Computed values

Task: estimate the ωB97X-D3(BJ) result for the gas-phase reaction Ru(dmpd)2 + SiH(NH2)3 → RuH(dmpd) + Si(NH2)3(CH(C(CH2)(CH3))2) (second reactant: a molecular model of a hydride on nitride; surface modeled: silicon nitride; dmpd: 2,4-dimethylpentadienyl).
Answer: d(Ru–H) of the new bond in the first product 1.64 Å, MBO(Ru–H) for the new bond in the first product 0.88, partial atomic charge (Hirshfeld) on Ru in product 1 0.33 e, length of the newly formed Si–C bond in the second product 1.90 Å, Mayer bond order (MBO) of the newly formed Si–C bond in the second product 0.94 and Hirshfeld partial charge q(Si) in the second product 0.45 e

Task: estimate the ωB97X-D3(BJ) result for the gas-phase ligand exchange Ru(acac)2(CO)2 + AlH3 → RuH(acac)(CO)2 + AlH2(acac) (acac: acetylacetonate).
Answer: d(Ru–H) of the new bond in the first product 1.54 Å, MBO(Ru–H) for the new bond in the first product 0.95, partial atomic charge (Hirshfeld) on Ru in product 1 0.36 e, length of the newly formed Al–O bond in the second product 1.84 Å, Mayer bond order (MBO) of the newly formed Al–O bond in the second product 1.38 and Hirshfeld partial charge q(Al) in the second product 0.41 e